Computed values

DFT-r2SCAN gives Cu5AuZn7 (space group Imm2) an average net Bader charge per Cu atom of -0.19 e, an average net Bader charge per Au atom of -0.49 e and an average net Bader charge per Zn atom of 0.20 e.
DFT-r2SCAN gives AgMnCr<sub>4</sub>S<sub>8</sub> (space group F-43m) a G of 26.5 GPa, an E-modulus of 72.4 GPa, a transverse contraction ratio of 0.36, a volumetric mass density of 4.01 g cm⁻³, a hydrostatic bulk modulus of 88.9 GPa and a universal anisotropy factor A<sub>U</sub> of 0.13.
DFT-r2SCAN predicts that LaMg<sub>2</sub>Al<sub>9</sub> (space group R-3m) has an absorptive part of the interband relative permittivity at 0.5 eV of 134, an absorptive part of the interband relative permittivity at 0.75 eV of 109, an absorptive part of the interband relative permittivity at 1 eV of 75, an absorptive part of the interband relative permittivity at 1.25 eV of 52, an absorptive part of the interband relative permittivity at 1.5 eV of 42 and an absorptive part of the interband relative permittivity at 2 eV of 28.
r²SCAN shifted to the HSE06 gap predicts that La<sub>3</sub>NS<sub>3</sub> (space group Pnma) has a computed onset energy in excess of the band gap E<sub>g</sub> of 0.63 eV, a photon energy at which the direct absorption coefficient reaches 10 μm⁻¹ of 3.34 eV, a direct-transition absorption coefficient α(589 nm) of 0.00 per μm and a theoretical maximum power conversion efficiency of a 0.5 μm thick solar cell from direct absorption of 6.7 %.